Computed values

Sc2Zn3Ga3 (Pmmm) was studied in r2SCAN, where its absorption of a small sphere in water (400 to 700 nm) equals 12 μm²/μm³ and its absorption of a small sphere in water (700 to 1350 nm) equals 5.3 μm²/μm³.
InSn2Te4 (I-42d) was studied in r2SCAN+rVV10, where its absorption of a small sphere in water (400 to 700 nm) equals 10 μm²/μm³ and its absorption of a small sphere in water (700 to 1350 nm) equals 2.9 μm²/μm³.
Within r2SCAN+rVV10, Ca3Bi2Sb (P63/mcm) is found to have an absorption of a small sphere in water (400 to 700 nm) of 17 μm²/μm³ and an absorption of a small sphere in water (700 to 1350 nm) of 0.59 μm²/μm³.
Fe2TiGa (Fm-3m) was studied in r2SCAN, where its absorption of a small sphere in water (400 to 700 nm) equals 13 μm²/μm³ and its absorption of a small sphere in water (700 to 1350 nm) equals 5.0 μm²/μm³.
Within r2SCAN, Ca6ZnGa5 (Cmmm) is found to have an absorption of a small sphere in water (400 to 700 nm) of 25 μm²/μm³ and an absorption of a small sphere in water (700 to 1350 nm) of 6.0 μm²/μm³.
Within r2SCAN, Sc2Mg2Ag2AuZn (P-4m2) is found to have an absorption of a small sphere in water (400 to 700 nm) of 28 μm²/μm³ and an absorption of a small sphere in water (700 to 1350 nm) of 5.2 μm²/μm³.
Within r2SCAN, HfCrSi (P-62m) is found to have an absorption of a small sphere in water (400 to 700 nm) of 13 μm²/μm³ and an absorption of a small sphere in water (700 to 1350 nm) of 4.5 μm²/μm³.
Within r2SCAN, YSiB (P-6m2) is found to have an absorption of a small sphere in water (400 to 700 nm) of 16 μm²/μm³ and an absorption of a small sphere in water (700 to 1350 nm) of 4.8 μm²/μm³.
Within r2SCAN, Mg2Pd2In (R-3m) is found to have an absorption of a small sphere in water (400 to 700 nm) of 28 μm²/μm³ and an absorption of a small sphere in water (700 to 1350 nm) of 4.2 μm²/μm³.
NiPdZn4 (C2/m) was studied in r2SCAN, where its absorption of a small sphere in water (400 to 700 nm) equals 18 μm²/μm³ and its absorption of a small sphere in water (700 to 1350 nm) equals 4.5 μm²/μm³.
Within r2SCAN, Ag5In2Sn2 (P-1) is found to have an absorption of a small sphere in water (400 to 700 nm) of 8.8 μm²/μm³ and an absorption of a small sphere in water (700 to 1350 nm) of 2.2 μm²/μm³.
Within r2SCAN, Sc2RhCuAl4 (Amm2) is found to have an absorption of a small sphere in water (400 to 700 nm) of 17 μm²/μm³ and an absorption of a small sphere in water (700 to 1350 nm) of 5.0 μm²/μm³.
TaPt3 (Pmmn) was studied in r2SCAN, where its absorption of a small sphere in water (400 to 700 nm) equals 7.5 μm²/μm³ and its absorption of a small sphere in water (700 to 1350 nm) equals 3.8 μm²/μm³.
Mg2Ag3Zn4 (C2/m) was studied in r2SCAN, where its absorption of a small sphere in water (400 to 700 nm) equals 11 μm²/μm³ and its absorption of a small sphere in water (700 to 1350 nm) equals 2.5 μm²/μm³.
Within r2SCAN, TiNb3V8 (P3m1) is found to have an absorption of a small sphere in water (400 to 700 nm) of 9.8 μm²/μm³ and an absorption of a small sphere in water (700 to 1350 nm) of 3.1 μm²/μm³.
Sc4Pd3Ag (P4/mmm) was studied in r2SCAN, where its absorption of a small sphere in water (400 to 700 nm) equals 31 μm²/μm³ and its absorption of a small sphere in water (700 to 1350 nm) equals 6.6 μm²/μm³.
Y3TeSe2 (P-3m1) was studied in r2SCAN+rVV10, where its absorption of a small sphere in water (400 to 700 nm) equals 42 μm²/μm³ and its absorption of a small sphere in water (700 to 1350 nm) equals 7.1 μm²/μm³.
Within r2SCAN, BaMgZn2Al2 (P-3m1) is found to have an absorption of a small sphere in water (400 to 700 nm) of 11 μm²/μm³ and an absorption of a small sphere in water (700 to 1350 nm) of 4.7 μm²/μm³.
Within r2SCAN+rVV10, In5Bi6 (Immm) is found to have an absorption of a small sphere in water (400 to 700 nm) of 8.0 μm²/μm³ and an absorption of a small sphere in water (700 to 1350 nm) of 2.3 μm²/μm³.
YMn2C2 (Fddd) was studied in r2SCAN, where its absorption of a small sphere in water (400 to 700 nm) equals 16 μm²/μm³ and its absorption of a small sphere in water (700 to 1350 nm) equals 6.0 μm²/μm³.
Within r2SCAN, Pt8GaAl2 (Immm) is found to have an absorption of a small sphere in water (400 to 700 nm) of 15 μm²/μm³ and an absorption of a small sphere in water (700 to 1350 nm) of 4.4 μm²/μm³.
CsCl-type CoGa was studied in r2SCAN, where its absorption of a small sphere in water (400 to 700 nm) equals 19 μm²/μm³ and its absorption of a small sphere in water (700 to 1350 nm) equals 6.6 μm²/μm³.
BaAuZn (C2/m) was studied in r2SCAN, where its absorption of a small sphere in water (400 to 700 nm) equals 28 μm²/μm³ and its absorption of a small sphere in water (700 to 1350 nm) equals 6.3 μm²/μm³.
Ra4Au3 (C2/m) was studied in r2SCAN, where its absorption of a small sphere in water (400 to 700 nm) equals 57 μm²/μm³ and its absorption of a small sphere in water (700 to 1350 nm) equals 7.2 μm²/μm³.